According to rVV10, monoclinic AgGaSSe [C2/m, no. 12] (remark: without LO-TO splitting) has a highest-frequency Γ mode without LO–TO splitting of 363 cm-1.
According to PET-MAD-S 1.6+D3(BJ) (machine-learned potential), tetragonal K2PdCl4 [P4/mmm, no. 123] has a lattice thermal conductivity (κxx + κyy + κzz)/3 at 300 K of 1.001 W m-1 K-1, a phonon thermal conductivity κph in the plane normal to c at 300 K of 1.002 W m-1 K-1, a lattice thermal conductivity κL along c at 300 K of 1.000 W m-1 K-1 and an average lattice thermal conductivity of the isotopically pure crystal at 300 K of 1.009 W m-1 K-1.
According to GGA-PBEsol, orthorhombic Ga4PAs2Sb [Amm2, no. 38] has a minimum optical phonon frequency ω_min at the Γ point (imaginary modes negative) of 43.74 cm-1, a lattice thermal conductivity (κxx + κyy + κzz)/3 at 300 K of 19.27 W m-1 K-1 and an average lattice thermal conductivity of the isotopically pure crystal at 300 K of 19.61 W m-1 K-1.
At the r²SCAN level, tetragonal AgInTe2 [I-42m, no. 121] shows an electron effective mass of 0.21 m₀.
At the HISS level, cubic Ni2In [Fd-3m, no. 227] (on the lattice of Cu2In) (remark: doubtful: the run may have ended in a false, metastable or unconverged electronic or spin state) shows a minimum optical phonon frequency ω_min at the Γ point (imaginary modes negative) of -89.84 cm-1.
At the PBEsol+DMFT level, rhombohedral Ti2AlN [R-3m, no. 166] shows a long-time d-shell moment in the paramagnet (maximum over sites) of 0.122 μB, a maximum equal-time d-shell moment of 1.552 μB and a QP mass enhancement of 1.194.
According to LDA, rhombohedral YHBrI [R3m, no. 160] has an elastic tensor component C13 of 10.45 GPa, an elastic tensor component C33 of 40.15 GPa, an elastic tensor component C44 of 9.58 GPa and a Poisson's ratio νH in the Hill approximation of 0.241.
According to TM, trigonal TiGe2O6 [P-31m, no. 162] has an electron effective mass of 1.25 m₀.
At the rVV10 level, dehydroxylated pyrophyllite (Al2Si4O11) [P-1] (remark: without LO-TO splitting) shows a highest-frequency Γ mode without LO–TO splitting of 1078 cm-1.
At the GGA-PBEsol level, monoclinic SrZnWO5 [C2/c, no. 15] (remark: doubtful: two programs disagree under PBEsol) shows a mh* (harmonic average over directions) of 1.048 m₀.
According to r²SCAN, tetragonal K2HgSnSe4 [I-42m, no. 121] (+1.5% biaxial strain in the (001) plane) has an energy relative to the unstrained structure of 1.908 meV per atom and a mean in-plane normal stress in the tension-positive convention of 0.682 GPa.
At the GGA-PBEsol level, trigonal GaAlNAs [P3m1, no. 156] shows an E_form of -0.4 eV per atom.